Simulation summary

[HSE06] Sn5S6 in No. 12, (010) slab, 11.2 Å thick film: surface energy per unit area = 0.4 J/m2
[HSE06] Mg2ScCu in I4/mmm, (100) surface, 8.9 Å film (remark: doubtful: it includes the strain energy of another functional's geometry): surface energy per unit area = 1.1 J/m2
[HSE06] Gd2S3-type scandium oxide in No. 62, (100) slab, 5.6 Å thick film: surface energy per unit area = 0.7 J/m2
[BEEF-vdW] Sc3Ru2Co in Cmmm, (010) surface, 6.6 Å film (remark: doubtful: it includes the strain energy of another functional's geometry): surface energy per unit area = 2.0 J/m2
[HSEsol] Ge2Si5C in No. 8, (010) slab, 9.2 Å thick film (remark: doubtful: it includes the strain energy of another functional's geometry): surface energy per unit area = 1.1 J/m2
[CHGNet 0.3.0 (machine-learned potential)] SrFe2ZrO6 in No. 31, (110) slab, 8.8 Å thick film (remark: not the ground state): surface energy per unit area = 1.0 J/m2
[EAM (force field)] Fe3Pd5 in No. 123, (110) slab, 5.7 Å thick film: surface energy per unit area = 1.7 J/m2
[LDA] Hf2Ir in No. 139, (100) slab, 6.5 Å thick film (remark: doubtful: it includes the strain energy of another functional's geometry): surface energy per unit area = 3.0 J/m2
[HISS] FeCo5Ga6 in No. 71, (001) slab, 6.0 Å thick film (remark: doubtful: it includes the strain energy of another functional's geometry): surface energy per unit area = -0.2 J/m2
[r²SCAN-L] RuRh2Pt6 in No. 12, (001) slab, 7.8 Å thick film: surface energy per unit area = 2.3 J/m2
[PBEsol] HfNiGe2 in No. 31, (100) slab, 7.8 Å thick film: surface energy per unit area = 1.5 J/m2
[PBEsol] TiRhPtZn in No. 119, (100) slab, 8.0 Å thick film: surface energy per unit area = 2.4 J/m2
[LDA] W2GeSi3 in No. 71, (010) slab, 7.9 Å thick film (remark: doubtful: it includes the strain energy of another functional's geometry): surface energy per unit area = 2.5 J/m2
[PET-MAD-S 1.6 (machine-learned potential)] V8Mo in No. 139, (101) slab, 11.3 Å thick film: surface energy per unit area = 2.9 J/m2
[HSE12s] VMoN2 in No. 187, (11-20) slab, 5.6 Å thick film (remark: doubtful: it includes the strain energy of another functional's geometry): surface energy per unit area = 2.8 J/m2
[PBEsol] Ag2Al in C2/c, (100) surface, 3.5 Å film: surface energy per unit area = 1.3 J/m2
[MACE-MPA-0 (machine-learned potential)] Sc2NiIn in No. 123, (110) slab, 6.7 Å thick film: surface energy per unit area = 1.0 J/m2
[r²SCAN+SOC] CaPdPtGe2 in I-4m2, (100) surface, 8.6 Å film: surface energy per unit area = 1.0 J/m2
[LDA] ZrTiSb2 in No. 4, (001) slab, 11.0 Å thick film (remark: doubtful: it includes the strain energy of another functional's geometry): surface energy per unit area = 1.7 J/m2
[HISS] Sr2IrGa2 in C2/m, (010) surface, 4.3 Å film (remark: doubtful: it includes the strain energy of another functional's geometry): surface energy per unit area = 0.6 J/m2
[LDA] NiCuAl2 in Fm-3m, (110) surface, 4.1 Å film (remark: doubtful: it includes the strain energy of another functional's geometry): surface energy per unit area = 1.6 J/m2
[BEEF-vdW] LaYBC2 in No. 107, (100) slab, 5.6 Å thick film (remark: doubtful: it includes the strain energy of another functional's geometry): surface energy per unit area = 1.6 J/m2
[HSE06] InAl2AsSb2 in No. 44, (010) slab, 6.5 Å thick film: surface energy per unit area = 0.6 J/m2
[r2SCAN] MgScS2 in R-3m, (11-20) surface, 7.2 Å film: surface energy per unit area = 1.1 J/m2